Calculated properties

compound; system; theory; remark; result
Si(110) with a full monolayer of H in on-top sites; "band of the rock of CH3 bonded to Si (mixed with the antisymmetric Si-C stretch of CH3 bonded to Si; the 2nd highest in wavenumber of 3 such; 2 modes per cell) at the reacting site after the step Si-H* + SiMe3(NMe2) → Si-SiMe3* + HNMe2, 1.3 nm² surface cell"; rev-vdW-DF2; the product may have lower forms; intensity-weighted ⟨ν̃_harm⟩ 733 cm⁻¹
(101) surface of α-cristobalite SiO2 with 4.9 NH2 groups per nm²; "band of the rock of CH2 bonded to C and N (mixed with the rock of CH3 bonded to C; rock of CH3 bonded to N; the higher in wavenumber of 2 such; one mode per cell) at the reacting site after the step N-H* + Hf(NEtMe)4 → N-Hf(NEtMe)3* + HNEtMe, 1.6 nm² surface cell"; PBEsol; "such values missed their lab check in r2SCAN+rVV10; one of several forms of this termination; the product may have lower forms"; ω_harm 1114 cm⁻¹